crystal & symmetry & system & method & result & measured \\
\hline
FeN4 & P4/mmm & - & r²SCAN & hyperbolic window width ΔE 0.58 eV; chroma √(a*² + b*²) 7; L* 71; a* (redness/greenness) -1; b* color value (+ yellow, − blue) 7; solar absorptance of a flat surface 61 % & - \\
AlTiO3 & Pnma, no. 62 & - & r²SCAN+U & theoretical density 4.54 g/cm^3; formation energy with respect to competing phases 66 meV atom⁻¹ & - \\
MgHfF6 & R-3 & - & r²SCAN & V/N 15.1 Å3/atom & - \\
Ni3CdBiS2 & R-3m, no. 166 & - & r²SCAN & formation energy -0.35 eV atom⁻¹ & - \\
Re3Tc & P6_3/mmc, no. 194 & - & LDA & inverse absorption coefficient α⁻¹ at 30.4 nm from time-dependent density functional theory 23.9 nm; inverse absorption coefficient α⁻¹ at 58.4 nm from time-dependent density functional theory 3.9 nm; reflectivity at 30.4 nm (TDDFT) 0.26 %; reflectivity at 58.4 nm (TDDFT) 49.2 % & - \\
Sn2SeI2 & P-3m1, no. 164 & - & HSE06 & calculated direct gap Eg^dir 1.06 eV & - \\
MgCuIn & P63/mmc & wavelength: 250, thickness: 10 & PBEsol & plasma energy (minimum over polarisation directions) 6.91 eV; plasma frequency anisotropy ωp,mid/ωp,max along the principal axes 0.84; R(250 nm) 67 %; −ε1/ε2 at 250 nm 1.63; L* 91; a* (redness/greenness) -1 & - \\
MoI2F6 & Fmmm, no. 69 & - & r²SCAN & plasma energy (minimum over polarisation directions) 0.14 eV; solar absorptance of a flat surface 53 %; −ε1/ε2 at 633 nm 2.01; R(633 nm) 36 %; ΔR between polarizations at 633 nm 94 points & - \\
Na2Ca(CO3)2 & P1, no. 1 & - & r²SCAN, of the electrons alone, at long wavelengths & refractive index 1.551; optical anisotropy Δn 0.152 & Na2Ca(CO3)2 (nyerereite, Cmc21): refractive index 1.5333 (single crystal, at 589 nm, middle principal value, natural, K-bearing) \\
Zr2WC2P & R3m & - & r²SCAN & V/N 13.8 Å3/atom & - \\
CaNi2Ga3 & P6/mmm, no. 191 & - & r²SCAN & formation energy -0.45 eV atom⁻¹ & - \\
CaCu5-type YFe5 & P6/mmm, no. 191 & - & r²SCAN & theoretical density 6.80 g/cm^3; cohesive energy Ec 4.57 eV atom⁻¹; Fermi-level density of states 0.806 per eV per atom & - \\
CaSc2TlC & P4/mmm, no. 123 & - & r²SCAN & magnetic moment per atom 0.00 μB/atom & - \\
Re3SnSbAs5 & Fmm2 & - & r²SCAN+rVV10 & theoretical density 10.92 g/cm^3; formation energy with respect to competing phases 5 meV atom⁻¹; cohesive energy Ec 4.65 eV atom⁻¹ & - \\
ordered Ba0.8Ca0.2O & I4, no. 79 & - & HSE06 & calculated band gap Eg 3.60 eV & - \\
Li2RuSi & I4/mmm & - & PBEsol & calculated band gap Eg 0.00 eV & - \\